DFT results

Cu(111) under 1.5% of biaxial tension was studied in r2SCAN+rVV10, where its d-band centre of top-layer Cu relative to the Fermi level equals -2.57 eV.